First-principles data

Compound	Space group	System	Theory	Remark	Energy of substitution [eV]
BaPd5 intermetallic	No. 191	Cd on the Pd site (Cd_{Pd}) (6-fold site), site fraction 1/30	DFT-HSE06	doubtful	-0.91
La4Ge3	I-43d	Bi substituting for Ge, 1 in 12	DFT-PBEsol	-	-0.23
Y3Rh3In2 intermetallic	No. 193	Sn on the In site (Sn_{In}), site fraction 1/8	DFT-r2SCAN	-	-0.06
In4Se3S	-	Sb substituting for Se (site 3 of 3) in a sheet, 1 in 12	MACE-MPA-0 (machine-learned potential)	-	1.46
MoCuAl4 intermetallic	No. 123	Co on the Cu site (Co_{Cu}), site fraction 1/4	r²SCAN+rVV10	-	0.14
ferroelectric RDP (RbH2PO4)	-	S on the O site (S_{O}) (next to 1 H and 1 P), site fraction 1/16	WC	doubtful: it includes the strain energy of another functional's geometry	3.08
AgInSe2	R-3m	Ni substituting for Ag, 1 in 7	PET-OMat-S (machine-learned potential)	-	0.60
Ag2SnSiTe4	Fmm2	Cu substituting for Sn, 1 in 4	DFT-r2SCAN	doubtful	0.45
In4N2AsSb	No. 25	Te on the As site (Te_{As}), site fraction 1/4	MACE-MPA-0 (machine-learned potential)	-	-0.05
lanthanum tantalum oxide LaTaO4	No. 36	Rh on the Ta site (Rh_{Ta}), site fraction 1/4	DFT-PBEsol	-	8.80
Be2Sn2P3As	No. 5	Ga on the Sn site (Ga_{Sn}), site fraction 1/8	DFT-r2SCAN	-	-0.02
CrPt2Pd intermetallic	No. 123	Mn on the Cr site (Mn_{Cr}), site fraction 1/8	DFT-r2SCAN	-	-0.73